Calculated properties

r2SCAN+rVV10 gives 50.4Al2O3-49.6SiO2 glass (mol%) (remark: a learned potential made the glass; this method failed its lab check; its conductivities tend to be low) a κ_AF(300 K) of 1.16 W/m-K and a thermal diffusivity α at room temperature of 0.531 mm²/s.
r2SCAN+rVV10 gives 83Ta2O5-17Bi2O3 glass (mol%) (remark: a learned potential made the glass) a harmonic c_V at 500 K of 0.330 kJ/(kg K) and a harmonic c_V at 600 K of 0.342 kJ/(kg K).
r2SCAN+rVV10 gives an amorphous solid of 71.0% B2O3, 20.0% BaO, 9.0% Al2O3 by moles (remark: a learned potential made the glass) a mean Born effective charge of aluminum of 2.72 e, a mean Born effective charge of boron of 2.19 e, a mean Born effective charge of barium of 2.60 e and a mean Born effective charge of oxygen of -1.59 e.
r2SCAN with HSE06's shift predicts that As9S85Se6 glass (remark: a learned potential made the glass; this method failed a lab check: Tauc gap, between like materials) has a calculated Tauc band gap of 2.211 eV.
hybrid DFT (HSE06) gives Ga incorporated on the Hf site in Hf33.33O66.67 glass (remark: this method failed its lab check; a learned potential made the glass) a standard deviation of the thermodynamic transition level ε(0/-1) with respect to the VBM, over sites of 0.13 eV, a standard deviation of the thermodynamic transition level ε(-1/-2) with respect to the VBM, over sites of 0.29 eV, a standard deviation of the thermodynamic transition level ε(-2/-3) with respect to the VBM, over sites of 0.39 eV and a standard deviation of the thermodynamic transition level ε(-1/-3) with respect to the VBM, over sites of 0.23 eV.
DFT (r2SCAN) gives Ni64Si36 glass (remark: a learned potential made the glass; some cells are partly ordered) a mass per unit volume of 7.15 g cm⁻³.
r2SCAN+rVV10 predicts that 63.2SiO2-31.6CaO-5.3Al2O3 glass (mol%) (remark: a learned potential made the glass) has a harmonic c_V at 100 K of 0.281 kJ/(kg K), a harmonic c_V at 150 K of 0.434 kJ/(kg K), a harmonic c_V at 200 K of 0.557 kJ/(kg K), a harmonic c_V at 250 K of 0.656 kJ/(kg K), a harmonic c_V at room temperature of 0.737 kJ/(kg K) and a harmonic c_V at 400 K of 0.855 kJ/(kg K).
r2SCAN+rVV10 predicts that 50.4In2O3·49.6SnO2 glass (remark: a learned potential made the glass; this method failed its lab check; its conductivities tend to be low) has a κ_AF(300 K) of 0.800 W/m-K and a thermal diffusivity α at room temperature of 0.325 mm²/s.
hybrid DFT (HSE06) predicts that amorphous As34Si9Se39.9Te17.1 (remark: a learned potential made the glass) has a calculated band gap E_g excluding band-tail states of 1.947 eV.
r2SCAN+rVV10 gives Si0.56Mg0.44O1.115N0.296 glass (remark: a learned potential made the glass) a harmonic c_V at 100 K of 0.258 kJ/(kg K), a harmonic c_V at 150 K of 0.432 kJ/(kg K), a harmonic c_V at 200 K of 0.577 kJ/(kg K), a harmonic c_V at 250 K of 0.695 kJ/(kg K), a harmonic c_V at room temperature of 0.789 kJ/(kg K) and a harmonic c_V at 400 K of 0.926 kJ/(kg K).
r2SCAN+rVV10 gives As18Se43S39 glass (remark: a learned potential made the glass) a dielectric constant (electronic part) of 6.45 and a static relative permittivity of 8.18.
r2SCAN+rVV10 gives Ga13In8Se79 glass (remark: a learned potential made the glass; this method failed its lab check; its conductivities tend to be low) an AF thermal conductivity at 600 K of 0.156 W/m-K.
r2SCAN+rVV10 predicts that amorphous Al46Lu38Hf16 oxide (remark: a learned potential made the glass) has a mean Born effective charge of aluminum of 2.78 e, a mean Born effective charge of hafnium of 4.58 e, a mean Born effective charge of lutetium of 3.56 e and a mean Born effective charge of oxygen of -2.14 e.
r2SCAN+rVV10 gives In6Se67S27 glass (remark: a learned potential made the glass) a harmonic c_V at 100 K of 0.246 kJ/(kg K), a harmonic c_V at 150 K of 0.293 kJ/(kg K), a harmonic c_V at 200 K of 0.318 kJ/(kg K), a harmonic c_V at 250 K of 0.332 kJ/(kg K), a harmonic c_V at room temperature of 0.341 kJ/(kg K) and a harmonic c_V at 400 K of 0.351 kJ/(kg K).
r2SCAN+rVV10 gives 76.1SnO2·13.6In2O3·10.2ZnO glass (remark: a learned potential made the glass) a harmonic c_V at 100 K of 0.160 kJ/(kg K), a harmonic c_V at 150 K of 0.237 kJ/(kg K), a harmonic c_V at 200 K of 0.298 kJ/(kg K), a harmonic c_V at 250 K of 0.343 kJ/(kg K), a harmonic c_V at room temperature of 0.375 kJ/(kg K) and a harmonic c_V at 400 K of 0.417 kJ/(kg K).
r2SCAN+rVV10 gives Ge20As30Te50 glass (remark: a learned potential made the glass) a harmonic c_V at 100 K of 0.187 kJ/(kg K), a harmonic c_V at 150 K of 0.215 kJ/(kg K), a harmonic c_V at 200 K of 0.228 kJ/(kg K), a harmonic c_V at 250 K of 0.234 kJ/(kg K), a harmonic c_V at room temperature of 0.238 kJ/(kg K) and a harmonic c_V at 400 K of 0.242 kJ/(kg K).
r2SCAN+rVV10 gives Si57N17H26 glass (mass density 2.455 g cm⁻³) (remark: a learned potential made the glass; this method failed its lab check; its conductivities tend to be low) an AF thermal conductivity at 600 K of 0.791 W/m-K.
r2SCAN+rVV10 gives amorphous In66Sn23Zr11 oxide (remark: a learned potential made the glass) a κ_min (Cahill-Pohl, 300 K) of 0.92 W/m-K, a high-T Cahill-Watson-Pohl minimum thermal conductivity of 1.0 W/m-K, a longitudinal wave velocity of 5.04 km s⁻¹ and a shear-wave velocity V_S of 2.57 km s⁻¹.
DFT (r2SCAN) predicts that Co45Fe28B22Sc5 glass (remark: a learned potential made the glass; this method failed its lab check) has a κ_lat at room temperature of 0.88 W/m-K.
DFT (r2SCAN) gives 84Ta2O5-16Al2O3 glass (mol%) (remark: a learned potential made the glass) a static relative permittivity of 15.792.
DFT (r2SCAN) predicts that Fe69Ni16B15 glass (remark: a learned potential made the glass; this method failed its lab check) has a κ_lat at room temperature of 0.96 W/m-K.
r2SCAN+rVV10 gives Sb44Se56 glass (remark: a learned potential made the glass; its conductivities tend to be high) a κ_min (Cahill-Pohl, 300 K) of 0.26 W/m-K, a high-T Cahill-Watson-Pohl minimum thermal conductivity of 0.27 W/m-K, a longitudinal wave velocity of 2.28 km s⁻¹ and a shear-wave velocity V_S of 1.23 km s⁻¹.
DFT (r2SCAN) predicts that Ge41Sb25Se34 glass (remark: a learned potential made the glass) has a static relative permittivity of 25.278.
r2SCAN+rVV10 gives 69.8ZrO2-26HfO2-4.2Ta2O5 glass (mol%) (remark: a learned potential made the glass) a harmonic c_V at 100 K of 0.149 kJ/(kg K), a harmonic c_V at 150 K of 0.230 kJ/(kg K), a harmonic c_V at 200 K of 0.294 kJ/(kg K), a harmonic c_V at 250 K of 0.341 kJ/(kg K), a harmonic c_V at room temperature of 0.375 kJ/(kg K) and a harmonic c_V at 400 K of 0.418 kJ/(kg K).